Simulation summary

Q: What does r2SCAN with the coupling to phonons give for Ti3Nb2C3N2 (P-3m1)?
A: The Sommerfeld coefficient γ in r2SCAN, with any correction for spin-orbit coupling is 16.21 mJ/(mol K²).

Task: estimate the G0W0 with spin-orbit coupling result for rhombohedral RbPbNb3WO12 (R3m).
Answer: calculated band gap 3.73 eV